Computed values

With r2SCAN, we obtain for ZnCo5Sc6 [Immm] a magnetization M of 0.20 μ_B/atom. Calculations on NiCrO4 [Cmcm] with r2SCAN+U yield a magnetization M of 0.00 μ_B/atom.